{"formula": "Ru", "sg": "P63/mmc", "case": "Ag impurity on the (0001) surface, Ag terrace adatom in the fcc position, close-packed type A step with a fourfold microfacet, unreconstructed (01-19) vicinal slab, step types alternating between A and B, terraces of mean width 10.5 Å, 8.1 Å of step length per Ag atom", "xc": "PBEsol", "remark": "converged only to about 0.04 eV", "change in the work function from the clean surface's [eV]": -0.25}
{"formula": "Cu", "sg": "Fm-3m", "case": "atomic fluorine adsorbed on the (111) surface, unreconstructed (557) vicinal, 12.4 Å wide terraces separated by A steps (close-packed, square microfacets), F in mid-terrace fcc hollows with 3 bonds to terrace Cu, F–F spacing 7.6 Å parallel to the steps", "xc": "PBEsol", "remark": "converged only to about 0.04 eV", "change in the work function from the clean surface's [eV]": 0.18}
{"formula": "Mo", "sg": "Im-3m", "case": "In impurity on the (110) surface, unreconstructed vicinal (5 4 -1) surface, steps along [1-11], terrace width 11.5 Å, one In per 8.1 Å of step length, In substituting for a surface-layer Mo atom at the foot of the step", "xc": "PBEsol", "remark": "converged only to about 0.04 eV", "change in the work function from the clean surface's [eV]": 0.03}
{"formula": "Rh", "sg": "Fm-3m", "case": "atomic oxygen adsorbed on the (111) surface, O adsorbed in a threefold fcc hollow at the close-packed B step (triangular microfacet), coordinated to 2 edge and 1 terrace Rh, one adsorbate every 8.0 Å along the step, unreconstructed stepped (332) with 12.3 Å wide terraces", "xc": "PBEsol", "remark": "converged only to about 0.04 eV", "change in the work function from the clean surface's [eV]": 0.26}
{"formula": "Ni", "sg": "Fm-3m", "case": "Au impurity on the (111) surface, Au_ad bound to the close-packed B-step with a triangular microfacet, one adatom per 7.3 Å step length, non-reconstructed (332) vicinal slab, 11.3 Å terraces", "xc": "PBEsol", "remark": "converged only to about 0.04 eV", "change in the work function from the clean surface's [eV]": -0.02}
{"formula": "Pt", "sg": "Fm-3m", "case": "Cu impurity on the (111) surface, Cu_ad bound to the close-packed B-step with a triangular microfacet, one adatom per 8.3 Å step length, non-reconstructed (332) vicinal slab, 12.8 Å terraces", "xc": "PBEsol", "remark": "converged only to about 0.04 eV", "change in the work function from the clean surface's [eV]": -0.13}
{"formula": "Ag", "sg": "Fm-3m", "case": "atomic sulfur adsorbed on the (111) surface, non-reconstructed (557) slab, terraces 14.1 Å across, S at the (100)-type close-packed step, line density 1/(8.6 Å), S–Ag bonds: 2 to the step edge, 2 to the step foot", "xc": "PBEsol", "remark": "converged only to about 0.04 eV", "change in the work function from the clean surface's [eV]": 0.13}